{"formula": "AlGaScN3", "sg": "P63mc, No. 186", "xc": "r2SCAN", "a [Å]": 3.257, "unit cell dimension c [Å]": 15.74, "ρ_calc [g/cm3]": 4.220, "mean nearest-neighbour distance [Å]": 1.945}
{"formula": "TlKRb2Br4", "sg": "P2/m, No. 10", "xc": "r2SCAN", "a [Å]": 8.299, "b lattice parameter [Å]": 4.798, "unit cell dimension c [Å]": 8.324, "ρ_calc [g/cm3]": 3.899, "mean nearest-neighbour distance [Å]": 3.364, "lattice parameter β (conventional cell) [°]": 109.4}